| crystal | symmetry | case | theory | remark | result | lab value |
|---|---|---|---|---|---|---|
| Mo$_8$W | I4/mmm | neutral molybdenum vacancy defect (next to 8 Mo), 27-atom supercell, W-rich conditions | r2SCAN meta-GGA | doubtful | formation energy 3.24 eV | - |
| GaCoRuMn | F$\bar{4}$3m | - | r2SCAN meta-GGA | - | magnetic moment 0.81 μB per atom | - |
| B11 AuTi | P4/nmm | calcium-for-titanium substitution, substituted fraction x = 1/16 | SOGGA | - | density of states within about 0.4 eV of the Fermi level 0.687 states/eV per atom | - |
| Pb$_2$CaBr$_6$ | C2/m | 2D form, 1 monolayer | DFT-LDA | doubtful: it includes the strain energy of another functional's geometry | formation energy -1.51 eV per atom | - |
| Hg$_3$Cd$_2$Te$_5$ | Cm | neutral antisite cadmium on the mercury sublattice (site 2 of 2), supercell of 30 atoms | r2SCAN meta-GGA | - | calculated widest gap near the Fermi level 0.221 eV; calculated gap between filled and empty levels 0.221 eV | - |
| GaPt$_2$Sc$_2$ | Immm | silicon-for-gallium substitution, substituted fraction x = 1/6 | vdW-DF3-opt2 | - | density of states within about 0.4 eV of the Fermi level 0.685 states/eV per atom | - |
| CoAgCl$_3$ | Cmc2$_1$ | - | HSE06+D3 | not the ground state | volume 25.0 Å³ per atom | - |
| ZnTi$_2$N | P6$_3$/mmc | gold-for-titanium substitution, doped with 6.25% gold | HISS | - | density of states within about 0.4 eV of the Fermi level 0.323 states/eV per atom | - |
| InZn$_3$Ca$_2$ | Cm | mercury-for-indium substitution, substituted fraction x = 1/4 | BEEF-vdW | doubtful: it includes the strain energy of another functional's geometry | substitution energy 0.19 eV | - |
| Ni$_2$PtCo | I$\bar{4}$m2 | neutral antisite nickel on the platinum sublattice, supercell of 32 atoms | r2SCAN+rVV10 | - | density of states within about 0.4 eV of the Fermi level 0.965 states/eV per atom; spin polarisation near the Fermi level -70.65 %; net spin moment of the cell 31.41 μB; largest spin moment on one atom 2.061 μB | - |
| Ga$_2$CaB$_2$O$_7$ | R$\bar{3}$c | - | r2SCAN meta-GGA | - | electron effective mass 0.56 electron masses | - |
| Ni$_2$Rh$_4$Ti$_2$B | I4/mmm | (101) slab, film 17.7 angstroms in thickness | HSE06 hybrid DFT | - | calculated band gap 0.00 eV | - |
| Al$_3$GaPAs$_3$ | P3m1 | - | HSE06 hybrid DFT | - | calculated widest gap near the Fermi level 2.067 eV; calculated gap between filled and empty levels 2.067 eV | - |
| Ge$_4$SSe$_3$ | P2$_1$/m | 2D form, number of layers: 3 | HSE06 hybrid DFT | - | electron effective mass 0.19 electron masses | - |
| CrCu$_2$S$_4$ | I$\bar{4}$2m | 2D form, number of layers: 2 | r2SCAN+rVV10 | - | electron affinity 5.16 eV | - |
| Mo$_2$W$_3$Ta$_2$ | C2/m | neutral antisite molybdenum on the tantalum sublattice, 28-atom simulation cell, with respect to the elemental phases | PET-OMat-S (machine-learned potential) | - | formation energy 0.19 eV | - |
| CoMg$_4$ | I4/m | cadmium-for-magnesium substitution, substituted fraction x = 1/20 | HSE06 hybrid DFT | - | substitution energy -0.08 eV | - |
| CaKBr$_3$ | R$\bar{3}$ | (10$\bar{1}$1) slab, film 12.5 angstroms in thickness | r2SCAN meta-GGA | - | electron affinity 1.56 eV | - |
| CoTa$_2$ | I4/mcm | - | HSE06 hybrid DFT | - | calculated band gap 0.00 eV | band gap 0 eV (C16, a metal, no gap) |
| InPtY$_2$ | P4/mmm | (110) slab, film 5.0 angstroms in thickness | r2SCAN meta-GGA | - | density of states within about 0.2 eV of the Fermi level 0.832 states/eV per atom | - |
| Ga$_4$N$_3$P | R3m | neutral phosphorus vacancy defect, 32-atom simulation cell, with respect to the elemental phases | OFR2 | doubtful: it includes the strain energy of another functional's geometry | formation energy 0.72 eV | - |
| rock-salt InP | Fm-3m | Te substituting for In, 1 in 27 | r2SCAN+SOC | doubtful | density of states within about 0.4 eV of the Fermi level 0.362 states/eV per atom | - |
| La2Pt2Si3Ge | Amm2 | - | PET-MAD-S 1.6 (machine-learned potential) | - | formation energy -1.09 eV per atom | - |
| BiAgRb$_2$Cl$_6$ | I4/m | (100) slab, film 7.3 angstroms in thickness | HISS | - | calculated band gap 4.48 eV | - |
| CsLi2BaBr5 | P4/mmm | La substituting for Ba, 1 in 4 | DFT (PBEsol) | - | substitution energy 1.99 eV | - |
| Mg2RuH6 | Fm-3m | (111) surface, 3.8 Å film | SCAN | doubtful: it includes the strain energy of another functional's geometry | surface energy 0.52 J/m² | - |
| MnInScSe$_3$ | Cmcm | - | PET-OMat-S (machine-learned potential) | not the ground state | volume 25.4 Å³ per atom | - |
| GaSi3C3N | Pm | neutral C vacancy (site 3 of 3), 32-atom cell, from the pure elements | DFT (PBEsol) | - | formation energy 4.61 eV | - |
| SnGe | Cm | bismuth-for-germanium substitution (next to 2 Ge and 2 Sn), substituted fraction x = 1/18 | PBEsol+D3(BJ) | - | density of states within about 0.4 eV of the Fermi level 0.157 states/eV per atom | - |
| GaAuBa$_3$ | Fmmm | neutral gallium vacancy defect, supercell of 30 atoms | rev-vdW-DF2 | - | density of states within about 0.4 eV of the Fermi level 0.887 states/eV per atom | - |
| Al₂In₂Au₂AgCuTe₈ | C2 | - | PET-OMAD-S (machine-learned potential) | - | shear modulus (Hill average) 16.39 GPa; Young's modulus (Hill average) 44.24 GPa; highest zone-centre vibration of the computed cell 312.1 cm⁻¹; energy of mixing from CuAuInAlTe4 and AgAuInAlTe4 in the I-4 structure 1.694 meV/atom; Poisson's ratio (Hill average) 0.350; longitudinal speed of sound in a polycrystal 3.341 km/s | - |
| AlZn$_2$Mg$_2$ | P4/mbm | (100) slab, film 6.6 angstroms in thickness | HSEsol | doubtful | density of states within about 0.2 eV of the Fermi level 0.349 states/eV per atom | - |